Task: estimate the PBEsol+D3 result for O (space group P41212) (at 4 GPa).
Answer: magnetic moment 1.00 μB/atom

Task: estimate the HSE06 result for rhombohedral AuNiF6 (space group R-3).
Answer: magnetic moment 0.12 μB/atom

Task: estimate the HSE12 result for monoclinic CoPd4In3 (space group P2/m).
Answer: magnetic moment 0.00 μB/atom

Task: estimate the PBEsol+SOC result for hexagonal FeCuSi (space group P63/mmc) (remark: not the ground state).
Answer: magnetic moment 0.40 μB/atom

Task: estimate the HSEsol result for tetragonal Ti4CoAg8Al3 (space group P4/mmm) (under an applied pressure of 8 GPa).
Answer: magnetic moment 0.42 μB/atom

Q: What does HSE06 give for hexagonal Ti3Cu2In3 (space group P-62m)?
A: The magnetic moment is 0.12 μB/atom.

Task: estimate the optB88-vdW result for CsRbIrCl4Br2 (space group I-4m2) (+1.2% biaxial strain in the (001) plane) (remark: doubtful: the smearing may have much effect on the result).
Answer: magnetic moment 0.00 μB/atom

Q: What does HSEsol give for MnFeS2 (space group P-4m2) (remark: doubtful)?
A: The magnetic moment is 0.25 μB/atom.